DFT results

With PET-OMat-S (machine-learned potential), we obtain for BAl7N8 (P3m1) a V/N of 10.1 Å3/atom. With PBEsol, we obtain for AuCuSn2 intermetallic (No. 187) a V/N of 20.4 Å3/atom. With LDA, we obtain for hafnium tantalum niobium nitride (HfTaNb2N4) (No. 10) (at 10 GPa) a mean density of states in a window of roughly ±0.2 eV centred on E_F of 0.362 states/eV per atom. Calculations on a two-dimensional crystal of hafnium zirconium selenide (HfZrSe4) with r2SCAN yield a calculated minimum direct band gap of 0.929 eV. Calculations on scandium germanide (ScGe) (No. 63) (-1% biaxial strain in the (100) plane) with PBEsol yield a V/N of 18.4 Å3/atom. With PBE, we obtain for spinel Co2CuO4 (+0.8% biaxial strain in the (001) plane) a V/N of 9.6 Å3/atom. Calculations on MnFeNi6 (Cmmm) with RPBE yield a mean density of states in a window of roughly ±0.4 eV centred on E_F of 0.759 states/eV per atom, a spin polarization near the Fermi level of -26.02 % and a largest local magnetic moment (spin contribution) of 3.356 Bohr magnetons. With PBE+D3(BJ), we obtain for Cu3Al5 intermetallic (No. 25) (-1.5% uniaxial strain along [001]) a mean density of states in a window of roughly ±0.2 eV centred on E_F of 0.335 states/eV per atom. Calculations on GeO4Te (No. 65) with PBEsol yield a V/N of 11.9 Å3/atom. Calculations on K3O4Sb (No. 217) with PBEsol yield an E_f of -1.56 eV/atom. With PBE, we obtain for lithium hafnium oxide (Li8HfO6) (No. 148) (+2% uniaxial strain along [0001]) an electron band mass of 1.55 m_e. With LDA, we obtain for Pt2S4Se2Ta (No. 164) a mean density of states in a window of roughly ±0.2 eV centred on E_F of 0.338 states/eV per atom.